* Sn on In's site with added H near the interface of amorphous HfO2 on amorphous In2O3, 0.3 Å into the amorphous In2O3 from interface 1: TASK (remark: one site in one model; shallow levels aren't counted; its depth differs with its charge) stable charge state q for any E_F in the a-In2O3 gap 2 e